formula  system  theory  remark  absolute IR intensity A per cell (E-field perpendicular to the surface) [km/mol]
otherwise pristine 2×1-reconstructed silicon (001) surface  band of the Ge-Cl stretch of Cl bonded to Ge (one mode per cell) at the reacting site before the step H* + Cl* → HCl(g) (at the two atoms of one dimer (Si-H and Ge-Cl)), lateral cell size 2.4 nm²  DFT (PBEsol)  not checked against measurements  16